DFT results

1. monoclinic hafnium oxide, Si_Hf-Sn_Hf, charge +1, spin 1/2, about C1 symmetry, nucleus: Sn with 6 O at 1.99 to 2.11 Å, part of the defect, 4.86 Å from the atom with the most spin: DD-PBE0 on HSE06 geometries net unpaired spin inside the atomic Voronoi polyhedron 0.000 electrons
2. diamond cubic Si (Fd-3m), Au on Si's site next to S on Si's site, charge +1, spin 1, about C3v symmetry, nucleus: Si with 4 Si at 2.34 to 2.36 Å, 3.85 Å from the atom with the most spin, mean of 6 alike: DFT-HSE06 (remark: the ground state is unsure) net unpaired spin inside the atomic Voronoi polyhedron 0.043 electrons, local s-channel spin population (PAW-sphere projection) 0.002 electrons, p-orbital spin population in the atom's PAW sphere 0.011 electrons, Nd↑ − Nd↓ in the atom's PAW sphere 0.004 electrons